First-principles data

Q: What does r²SCAN give for an ordinary Si–O bond near the interface between the SiO<sub>2</sub> film and the polar surfaces of Al<sub>0.25</sub>Ga<sub>0.75</sub>N (1.6 Å into the amorphous SiO2 from interface 1, the metal face, (0001), of Al0.25Ga0.75N against SiO2, total charge 0, reaction: Si-O + HF → Si-F + H-O) (remark: one path at one site in one model; may include a change elsewhere in the stack; not checked against measurements)?
A: The forward barrier height is 1.61 eV, the activation energy for the reverse reaction, E<sub>a</sub>,r is 2.76 eV and the ΔE<sub>rxn</sub> is -1.14 eV.

Task: estimate the B3LYP-D4/C-PCM with no outer waters result for aqueous [Mn(C2H3N3)2(H2O)4]²⁺ (octahedral, sextet, ligand bound by 2 ring N, protonated at ring N ×2; ligand, in any protonation state: 1,2,4-triazole).
Answer: bond length r(O-H) at the H bearing the most positive charge 0.971 Å, zero-point energy correction 576.0 kJ mol⁻¹ and co-ordination number of the manganese centre 6

Q: What does RPBE give for O diffusion along the Σ5 (001) twist grain boundary in bcc Mo (remark: the same calculation in r2SCAN missed its lab check)?
A: The diffusion activation energy along [310], including any defect formation is 0.88 eV and the diffusion activation energy along [-130], including any defect formation is 0.88 eV.

Task: estimate the r²SCAN+rVV10 result for a coherent rutile TiO<sub>2</sub>/SnO<sub>2</sub> multilayer with periodic (101) stacking (3 and 1 cation planes in turn, stress-free, space group Pc) (remark: not checked against measurements; the rutile cell can't hold a distortion that may lower it).
Answer: effective co-ordination number of tin 6, max. Sn displacement from ideal site 0.00 Å and max. O displacement from ideal site 0.12 Å